Computed values

LDA run on monoclinic ordered CoGe0.5Si0.5 [P2_1, No. 4], +2.25% shear, axes [010] and [001] finished: strain-induced change in total energy = 1.993 meV atom⁻¹, shear stress component = 2.601 GPa
PBE run on orthorhombic scandium tantalate (ScTaO4) [Pnc2, No. 30], uniaxially strained by -1.6% along [001] finished: strain-induced change in total energy = 1.616 meV atom⁻¹, applied uniaxial stress (σ > 0 for tension) = -2.650 GPa
EAM (force field) run on orthorhombic CoNi2Pd [Pmm2, No. 25], ε_biax = +1.2% in the (010) plane finished: strain-induced change in total energy = 3.058 meV atom⁻¹, mean in-plane stress σ_∥ (positive = tensile) = 3.235 GPa
EAM (force field) run on orthorhombic Mo2TaW3 [Amm2, No. 38], +6.75% shear, axes [100] and [001] finished: strain-induced change in total energy = 29.94 meV atom⁻¹, shear stress component = 8.920 GPa
GFN1-xTB (tight binding) run on Sn2Ge3Si3 [Cm], +1% uniaxial strain along [100] finished: strain-induced change in total energy = 0.814 meV atom⁻¹, applied uniaxial stress (σ > 0 for tension) = 1.000 GPa
PBE run on Te3MoO12 [R-3], -0.5% biaxial strain in the (0001) plane finished: strain-induced change in total energy = 0.507 meV atom⁻¹, mean in-plane stress σ_∥ (positive = tensile) = -0.992 GPa
PBE run on YScIn2N4 [Cm], -2% biaxial strain in the (100) plane finished: strain-induced change in total energy = 12.69 meV atom⁻¹, mean in-plane stress σ_∥ (positive = tensile) = -7.816 GPa
MACE-MPA-0 (machine-learned potential) run on hexagonal C2MgSc2 [P-6m2, No. 187], ε_biax = -1% in the (0001) plane finished: strain-induced change in total energy = 2.206 meV atom⁻¹, mean in-plane stress σ_∥ (positive = tensile) = -2.404 GPa
PBE run on Pd6SiGe2 [P3], +2.4% biaxial strain in the (0001) plane, other dimensions held (remark: doubtful) finished: strain-induced change in total energy = -1.286 meV atom⁻¹
PET-OMAD-S (machine-learned potential) run on rock-salt titanium mononitride [Fm-3m, No. 225], (001) in-plane biaxial strain of +1.5%, no out-of-plane cell relaxation finished: strain-induced change in total energy = 9.015 meV atom⁻¹, mean in-plane stress σ_∥ (positive = tensile) = 9.902 GPa
LDA run on tetragonal zirconium germanate (ZrGeO4) [I-4m2, No. 119], ε_biax = +3% in the (110) plane finished: strain-induced change in total energy = 14.77 meV atom⁻¹, mean in-plane stress σ_∥ (positive = tensile) = 6.573 GPa
PET-MAD-S 1.6 (machine-learned potential) run on Ti2WRu3 [Cmmm], -1.5% uniaxial strain along [100] finished: strain-induced change in total energy = 2.070 meV atom⁻¹, applied uniaxial stress (σ > 0 for tension) = -2.950 GPa